First-principles data

compound & space group & system & theory & remark & result \\
\hline
orthorhombic CdHg4Te8Zn3 & Cmm2, orthorhombic & - & hybrid DFT (HSE06) & - & calculated largest spacing between adjacent energy levels near the Fermi level 0.821 eV; calculated gap between the highest occupied and lowest unoccupied levels 0.821 eV \\
cubic CuIrSc2 & Fm-3m, cubic & point defect W_Sc, 1 in 16 & r2SCAN+SOC & - & electronic DOS in a window of about ±0.4 eV centered on the Fermi energy 0.577 states/eV per atom \\
Nb5Ru6Pt & Immm & - & DFT (LDA) & - & electronic DOS in a window of about ±0.4 eV centered on the Fermi energy 0.782 states/eV per atom \\
AgCuFe2O4 & P-6m2 & neutral Ag-on-Fe antisite, 32-atom cell & r2SCAN+rVV10 & doubtful: a missing or small moment may come from starting with too little spin, or none & net μ_spin per cell 34.92 μB \\
monoclinic BiBr5Sr4 & C2/m, monoclinic & point defect V_Br^{0} (site 3 of 3), 30-atom cell, from the pure elements & r2SCAN+D4 & doubtful: it includes the strain energy of another functional's geometry & formation energy E_f 4.56 eV \\
orthorhombic MoNbS8V2 & Imm2, orthorhombic & point defect Hf_V, 1 in 4 & DFT-PBEsol & doubtful: it includes the strain energy of another functional's geometry & substitution energy -0.62 eV \\
orthorhombic PdSe2 & Pbca & Re substituting for Pd, 1 in 8 & SevenNet-l3i5 (machine-learned potential) & - & substitution energy 0.43 eV \\
monoclinic C5OZr6 & C2/m, monoclinic & point defect V_Zr^{0} (site 1 of 2), 36-atom cell, from the pure elements & r2SCAN+SOC & doubtful: it includes the strain energy of another functional's geometry & formation energy E_f 6.98 eV \\
monoclinic NbO8V3 & Pm, monoclinic & - & SevenNet-l3i5 (machine-learned potential) & - & frequency of the highest optical mode at Γ in the computed cell 758.5 1/cm \\
NbVP & P31m & - & DFT (r2SCAN) & - & a 6.566 Å; c-axis lattice parameter 3.346 Å \\
Ni6Cu3Sn2Sb & P-3m1 & (10-10) surface, 7.2 Å film & hybrid DFT (HSE06) & - & E_vac − E_F 4.63 eV \\
tetragonal Mg5Pt3(101) surface & I4/mcm, tetragonal & 11.7 Å film & HSE12s & doubtful: it includes the strain energy of another functional's geometry & γ_surf 1.06 J/m2 \\
Nb2Co2In & P4/mbm & (100) surface, 3.5 Å film & r2SCAN+rVV10 & - & total magnetic moment per atom 0.69 μB/atom \\
tetragonal Cu2GaTi3 & P4/mmm, tetragonal & - & PET-MAD-S 1.6 (machine-learned potential) & - & E_form -0.20 eV/atom \\
hexagonal IrPZr & P-62m, hexagonal & - & DFT (r2SCAN) & - & a 6.413 Å; c-axis lattice parameter 3.908 Å; theoretical density 11.25 g/cm^3; average nearest-neighbor distance 2.504 Å; min. internuclear distance 2.421 Å \\
monoclinic AcNa2Se4Y & P2/m, monoclinic & point defect V_Se^{0} (next to 2 Ac, 3 Na and 1 Y), 32-atom cell, from the pure elements & DFT-PBEsol & - & formation energy E_f 4.34 eV \\